CoSi (P2<sub>1</sub>3), unsupported 1.1-nm-thick nanosheet with (100) faces, made, 20 atomic layers, both faces Co/Si-terminated and cut 0.87 Å above the next Co/Si layer, 300 K, current along the less conductive in-plane <100> axis; PBEsol + non-self-consistent spin-orbit coupling on rescaled r2SCAN geometries (remark: not checked against measurements; functionals differ widely on its moments); Sharvin conductance per width G<sub>Sh</sub>/W at a Fermi-level offset of -0.2 eV: 4.22 G₀/nm; Sharvin conductance per width G<sub>Sh</sub>/W at a Fermi-level offset of -0.1 eV: 2.91 G₀/nm; Sharvin conductance per width G<sub>Sh</sub>/W at a Fermi-level offset of +0.1 eV: 4.75 G₀/nm; Sharvin conductance per width G<sub>Sh</sub>/W at a Fermi-level offset of +0.2 eV: 3.49 G₀/nm
Ta (Im-3m), unsupported 0.5-nm-thick nanosheet with (100) faces, made, 3 atomic layers, 300 K, current along [001]; PBEsol on rescaled r2SCAN geometries (remark: not checked against measurements); ballistic conductance per unit width: 7.08 G₀/nm; G<sub>ballistic</sub>/A: 1.11 ×10¹⁵ S/m²; conductance per unit cross section relative to bulk in the ballistic limit: 0.602; σ/σ<sub>bulk</sub> (same constant τ): 0.563
NiSi2 (Fm-3m), free-standing 0.93 nm thick (111) film, 9 atomic layers, both faces Si-terminated and cut 0.78 Å above the next Ni layer, 300 K, current along [10-1]; RPBE on rescaled r2SCAN geometries (remark: not checked against measurements); ballistic conductance per unit width: 7.33 G₀/nm; G<sub>ballistic</sub>/A: 0.599 ×10¹⁵ S/m²; conductance per unit cross section relative to bulk in the ballistic limit: 1.01; σ/σ<sub>bulk</sub> (same constant τ): 0.907
Al (Fm-3m), unsupported 0.69-nm-thick nanosheet with (111) faces, made, 3 atomic layers, with 7.3 O atoms/nm² adsorbed in an ordered layer on the top face, 300 K, current along [10-1]; r2SCAN (remark: not checked against measurements); Sharvin conductance per width G<sub>Sh</sub>/W at a Fermi-level offset of -0.2 eV: 5.97 G₀/nm; Sharvin conductance per width G<sub>Sh</sub>/W at a Fermi-level offset of -0.1 eV: 5.99 G₀/nm; Sharvin conductance per width G<sub>Sh</sub>/W at a Fermi-level offset of +0.1 eV: 5.24 G₀/nm; Sharvin conductance per width G<sub>Sh</sub>/W at a Fermi-level offset of +0.2 eV: 4.73 G₀/nm
RuSi (Pm-3m), unsupported 0.76-nm-thick nanosheet with (111) faces, made, 9 atomic layers, both faces Si-terminated, 300 K, current along [1-21]; PBEsol on rescaled r2SCAN geometries (remark: not checked against measurements); ballistic conductance per unit width: 6.86 G₀/nm; G<sub>ballistic</sub>/A: 0.703 ×10¹⁵ S/m²; conductance per unit cross section relative to bulk in the ballistic limit: 1.55; σ/σ<sub>bulk</sub> (same constant τ): 0.821
NbAs (I4<sub>1</sub>md), unsupported 1.18-nm-thick nanosheet with (001) faces, made, 8 atomic layers, unlike faces with the top one Nb-terminated, with 8.3 H atoms/nm² adsorbed in an ordered layer on the top face, 300 K, current along the more conductive in-plane <100> axis; r2SCAN (remark: not checked against measurements; magnetic here, unlike the bulk, perhaps spuriously; functionals differ widely on its moments); Sharvin conductance per width G<sub>Sh</sub>/W at a Fermi-level offset of -0.2 eV: 6.95 G₀/nm; Sharvin conductance per width G<sub>Sh</sub>/W at a Fermi-level offset of -0.1 eV: 6.44 G₀/nm; Sharvin conductance per width G<sub>Sh</sub>/W at a Fermi-level offset of +0.1 eV: 4.55 G₀/nm; Sharvin conductance per width G<sub>Sh</sub>/W at a Fermi-level offset of +0.2 eV: 4.53 G₀/nm
MoP (P-6m2), unsupported 0.8-nm-thick nanosheet with (0001) faces, made, 5 atomic layers, both faces P-terminated, 300 K, current along [11-20]; RPBE on rescaled r2SCAN geometries (remark: not checked against measurements); Sharvin conductance per width G<sub>Sh</sub>/W at a Fermi-level offset of -0.2 eV: 11.1 G₀/nm; Sharvin conductance per width G<sub>Sh</sub>/W at a Fermi-level offset of -0.1 eV: 10.9 G₀/nm; Sharvin conductance per width G<sub>Sh</sub>/W at a Fermi-level offset of +0.1 eV: 5.38 G₀/nm; Sharvin conductance per width G<sub>Sh</sub>/W at a Fermi-level offset of +0.2 eV: 3.68 G₀/nm
Mo (Im-3m), unsupported 1.12-nm-thick nanosheet with (110) faces, made, 5 atomic layers, with 7.1 N atoms/nm² adsorbed in an ordered layer on the top face, 300 K, current along [001]; RPBE on rescaled r2SCAN geometries (remark: not checked against measurements); Sharvin conductance per width G<sub>Sh</sub>/W at a Fermi-level offset of -0.2 eV: 14.1 G₀/nm; Sharvin conductance per width G<sub>Sh</sub>/W at a Fermi-level offset of -0.1 eV: 14.0 G₀/nm; Sharvin conductance per width G<sub>Sh</sub>/W at a Fermi-level offset of +0.1 eV: 11.4 G₀/nm; Sharvin conductance per width G<sub>Sh</sub>/W at a Fermi-level offset of +0.2 eV: 12.6 G₀/nm
CoAl (Pm-3m), unsupported 0.71-nm-thick nanosheet with (100) faces, made, 5 atomic layers, both faces Al-terminated, 300 K, current along [010]; PBEsol (remark: not checked against measurements); Sharvin conductance per width G<sub>Sh</sub>/W at a Fermi-level offset of -0.2 eV: 6.77 G₀/nm; Sharvin conductance per width G<sub>Sh</sub>/W at a Fermi-level offset of -0.1 eV: 7.50 G₀/nm; Sharvin conductance per width G<sub>Sh</sub>/W at a Fermi-level offset of +0.1 eV: 8.33 G₀/nm; Sharvin conductance per width G<sub>Sh</sub>/W at a Fermi-level offset of +0.2 eV: 9.41 G₀/nm
Ir (Fm-3m), unsupported 1.78-nm-thick nanosheet with (111) faces, made, 8 atomic layers, with 7.8 F atoms/nm² adsorbed in an ordered layer on the top face, 300 K, current along [1-21]; RPBE on rescaled r2SCAN geometries (remark: not checked against measurements); Sharvin conductance per width G<sub>Sh</sub>/W at a Fermi-level offset of -0.2 eV: 36.0 G₀/nm; Sharvin conductance per width G<sub>Sh</sub>/W at a Fermi-level offset of -0.1 eV: 34.7 G₀/nm; Sharvin conductance per width G<sub>Sh</sub>/W at a Fermi-level offset of +0.1 eV: 34.1 G₀/nm; Sharvin conductance per width G<sub>Sh</sub>/W at a Fermi-level offset of +0.2 eV: 34.2 G₀/nm
TiN (Fm-3m), unsupported 2.96-nm-thick nanosheet with (100) faces, made, 14 atomic layers, 300 K, current along [011]; PBEsol on rescaled r2SCAN geometries (remark: not checked against measurements); ballistic conductance per unit width: 45.9 G₀/nm; G<sub>ballistic</sub>/A: 1.21 ×10¹⁵ S/m²; conductance per unit cross section relative to bulk in the ballistic limit: 0.953; σ/σ<sub>bulk</sub> (same constant τ): 0.916
Al<sub>3</sub>Sc (Pm-3m), unsupported 0.61-nm-thick nanosheet with (100) faces, made, 3 atomic layers, both faces Al-terminated, with 6 H atoms/nm² adsorbed in an ordered layer on the top face, 300 K, current along [010]; r2SCAN (remark: not checked against measurements); ballistic conductance per unit width: 5.21 G₀/nm; G<sub>ballistic</sub>/A: 0.658 ×10¹⁵ S/m²; conductance per unit cross section relative to bulk in the ballistic limit: 1.13; σ/σ<sub>bulk</sub> (same constant τ): 0.817; ballistic conductance relative to the clean film along the same crystal direction: 0.966
Rh (Fm-3m), free-standing 0.66 nm thick (111) film, 3 atomic layers, with 8 F atoms/nm² adsorbed in an ordered layer on the top face, 300 K, current along [10-1]; r2SCAN (remark: not checked against measurements); Sharvin conductance per width G<sub>Sh</sub>/W at a Fermi-level offset of -0.2 eV: 14.4 G₀/nm; Sharvin conductance per width G<sub>Sh</sub>/W at a Fermi-level offset of -0.1 eV: 14.5 G₀/nm; Sharvin conductance per width G<sub>Sh</sub>/W at a Fermi-level offset of +0.1 eV: 12.2 G₀/nm; Sharvin conductance per width G<sub>Sh</sub>/W at a Fermi-level offset of +0.2 eV: 12.7 G₀/nm
Ru (P6<sub>3</sub>/mmc), unsupported 1.71-nm-thick nanosheet with (0001) faces, made, 8 atomic layers, with 7.9 O atoms/nm² adsorbed in an ordered layer on the top face, 300 K, current along [1-100]; PBEsol on rescaled r2SCAN geometries (remark: not checked against measurements); ballistic conductance per unit width: 28.7 G₀/nm; G<sub>ballistic</sub>/A: 1.31 ×10¹⁵ S/m²; conductance per unit cross section relative to bulk in the ballistic limit: 0.925; σ/σ<sub>bulk</sub> (same constant τ): 0.669; ballistic conductance relative to the clean film along the same crystal direction: 0.859
PtAl (P2<sub>1</sub>3), unsupported 2.93-nm-thick nanosheet with (100) faces, made, 24 atomic layers, both faces Al/Pt-terminated and cut 0.92 Å above the next Al/Pt layer, 300 K, current along the less conductive in-plane <100> axis; RPBE on rescaled r2SCAN geometries (remark: not checked against measurements); Sharvin conductance per width G<sub>Sh</sub>/W at a Fermi-level offset of -0.2 eV: 11.8 G₀/nm; Sharvin conductance per width G<sub>Sh</sub>/W at a Fermi-level offset of -0.1 eV: 8.63 G₀/nm; Sharvin conductance per width G<sub>Sh</sub>/W at a Fermi-level offset of +0.1 eV: 6.95 G₀/nm; Sharvin conductance per width G<sub>Sh</sub>/W at a Fermi-level offset of +0.2 eV: 7.45 G₀/nm
Ag (Fm-3m), free-standing 1.74 nm thick (110) film, 12 atomic layers, 300 K, current along [1-10]; PBEsol + non-self-consistent spin-orbit coupling on rescaled r2SCAN geometries (remark: not checked against measurements); ballistic conductance per unit width: 21.3 G₀/nm; G<sub>ballistic</sub>/A: 0.959 ×10¹⁵ S/m²; conductance per unit cross section relative to bulk in the ballistic limit: 1.04; σ/σ<sub>bulk</sub> (same constant τ): 0.985